Formula  Space group  System  Functional  E<sub>vac</sub> − E<sub>VBM</sub> [eV]
SrCaYBiO<sub>6</sub> (100) surface  P-1, No. 2  top layer O, then O, O and Ca<sub>2</sub>YBi, from the bulk band edges  HSE06  6.98